MoMnRuAl in F-43m by r2SCAN+SOC => m_orb(Mn) for M ∥ c 0.019 μB, m_orb(Ru) for M ∥ c 0.008 μB, Mn orbital moment for magnetization along the a axis 0.021 μB, Ru orbital moment for magnetization along the a axis 0.004 μB
SrMnSn in P4/nmm by r2SCAN meta-GGA => Neel temperature 198 K, mean-field critical temperature 549 K, magnon energy bandwidth 63 meV, fastest spin-wave speed 18 km/s, velocity of the slowest spin waves 8.9 km/s
K4CaU3O12 in Im-3m by GW (G0W0@r2SCAN) => calculated E_gap 3.99 eV
KNa2O(OH) in I4mm, interstitial K, in the growth that favours it most by r2SCAN with HSE06 band edges => formation energy in the +1 charge state with the Fermi level at the valence band maximum -0.87 eV, formation energy in the 0 charge state with the Fermi level at the valence band maximum 2.93 eV
trigonal AgAuF6Pt in P-31c, no. 163 by r2SCAN meta-GGA => EFG V_zz (Au) 7.98 ×10²¹ V/m², EFG asymmetry (Au) 0.00, absolute value of the nuclear quadrupole coupling constant of gold 106 MHz, max. NQR freq. (Au) 52.8 MHz
MnPd15Au4 in P4/mmm by r2SCAN+SOC => m_orb(Mn) for M ∥ c 0.014 μB, Mn orbital moment for magnetization along the a axis 0.015 μB
rhombohedral B6Ba2MgO12 in R-3, no. 148, interstitial O (O_i) by r2SCAN with HSE06 band edges (remark: further charges may be stable) => zero-phonon line for electron capture in charge state 0 4.39 eV
La2ScGaO6 in P21/c by r2SCAN meta-GGA => hole-polaron mass m_pol 3.1 m_e
orthorhombic IrNbZn in Cmcm, no. 63 by r2SCAN meta-GGA => absolute value of the nuclear quadrupole coupling constant of iridium 202 MHz, max. NQR freq. (Ir) 115 MHz
tetragonal CoFe2InN in P4/mmm, no. 123 by r2SCAN+SOC => m_orb(Fe) for M ∥ c 0.019 μB, Fe orbital moment for magnetization along the a axis 0.048 μB, Co orbital moment for magnetization along the a axis 0.035 μB
Ca3Al2Ge3O12 in Ia-3d, at 300 K by r2SCAN meta-GGA => median heat-carrier MFP 95 nm, median speed of heat-carrying phonons 4.4 km/s, median lifetime of the phonons responsible for heat conduction 23 ps
γ-indium(III) selenide in P61, no. 169 by HSE06+SOC => undoped Seebeck coefficient at 900 K in the density-of-states scattering model -1020 uV/K
Li2SeO4·H2O in P21 by r2SCAN meta-GGA => calculated electronic band gap E_g in the nonpolar reference state 4.82 eV
hexagonal GaInO5Zn2 in P63/mmc, no. 194, hole carriers by HSE06+SOC => 900 K Seebeck coefficient when doped to 1e+18 carriers per cubic centimeter 877 uV/K, 900 K Seebeck coefficient when doped to 1e+19 carriers per cubic centimeter 679 uV/K, 900 K Seebeck coefficient when doped to 1e+20 carriers per cubic centimeter 480 uV/K, 900 K Seebeck coefficient when doped to 1e+21 carriers per cubic centimeter 284 uV/K
anti-ThCr2Si2-type BiEr2O2 by r2SCAN meta-GGA => VLT (10 nm film) 82 %
trigonal Au6S5Tl4 in P31m, no. 157, Mössbauer hyperfine parameters of 197Au by r2SCAN+rVV10 => quadrupole splitting (QS) at the Au site -5.43 mm/s, EFG V_zz (Au) -51.0 ×10²¹ V/m², EFG asymmetry (Au) 0.16
BxGa1−xN (x = 0.946) in P63/mmc, no. 194, random solid solution by r2SCAN+rVV10 (remark: The cell didn't keep the structure that is given, since its layers have bonded to each other (one Ga-N contact between them has closed from 3.33 to 2.06 Å), so its values are those of a distorted form) => volume 9.2 A^3/atom
monoclinic AlGaS3 in Cc, no. 9 by r2SCAN meta-GGA => Ga RMS displacement per axis at 0 K 0.044 Å, Al RMS displacement per axis at 0 K 0.053 Å, S RMS displacement per axis at 0 K 0.054 Å
monoclinic C6Cs2LiMnN6 in C2/m, no. 12 by r2SCAN meta-GGA => electron DOS mass m_de 3.9 m_e, conduction-band effective DOS at room temperature 1.9e+20 per cm³, energy separation to the next conduction band of the same spin 0.00 eV, energy of the opposite-spin conduction band minimum above the CBM 2.63 eV, hole eff. mass 4.9 m_e, valence band DOS mass 2.7 m_e
tetragonal CuF6FeMg in P42nm, no. 102 by r2SCAN+U shifted to the HSE06 gap => η_max of an ideal 0.5 μm thick solar cell (direct transitions only) 15.2 %
iridarsenite (IrAs2) in P21/c, on the r2SCAN structure by G0W0@HSE06 => calculated minimum direct energy gap 1.51 eV
monoclinic CCaLa in C2/m, no. 12 by r2SCAN meta-GGA => plasma energy ħω_p 2.12 eV, root-mean-square Fermi velocity 3.03 ×10⁵ m/s, electrical resistivity times electron MFP 36.7 ×10⁻¹⁶ Ω m², minimum plasma frequency 1.22 eV, max. plasma freq. 2.87 eV, ρλ product along the best axis 22.5 ×10⁻¹⁶ Ω m²
tetragonal CoCu4S4 in I-42m, no. 121 by r2SCAN+SOC => orbital moment of Co with magnetisation in the [0 1 −0.48] direction 0.085 μB
TaFeCoZn in F-43m by r2SCAN meta-GGA => Neel temperature 549 K, mean-field critical temperature 731 K, magnon energy bandwidth 686 meV, fastest spin-wave speed 140 km/s
Ga2O3 in Pbcn, S on O's site, site 8d at 0.15 0.39 0.4, in the growth that favours it most by r2SCAN with HSE06 band edges (remark: further charges may be stable) => formation energy in the +3 charge state with the Fermi level at the valence band maximum -1.88 eV, formation energy in the +1 charge state with the Fermi level at the valence band maximum 0.95 eV
SrAu2O4 in I41/a by r2SCAN meta-GGA => polaron-renormalized electron effective mass 4.1 m_e
Ir4Si5 in P21/m by HSE06+SOC => S (undoped, highest-σ direction, 900 K) 0 uV/K
monoclinic Cl6IrMg in C2, no. 5 by r2SCAN+rVV10 => EFG V_zz (Ir) 5.45 ×10²¹ V/m², EFG asymmetry (Ir) 0.29
powellite (calcium molybdate), interstitial Mo (Mo_i), at the allowed chemical potentials that minimize its formation energy by r2SCAN with HSE06 band edges (remark: further charges may be stable) => defect formation enthalpy with the Fermi energy at midgap 0.62 eV
tetragonal FeRu3Zr4 in P4/mmm, no. 123 by r2SCAN meta-GGA => Neel temperature 427 K, magnon energy bandwidth 362 meV, fastest spin-wave speed 15 km/s
η-manganese(II) nitride by r2SCAN+SOC => magnetocrystalline energy -0.20 meV per magnetic atom
tetragonal BaSr4Zn in P4/mmm, no. 123 by r2SCAN meta-GGA => A_U 1.0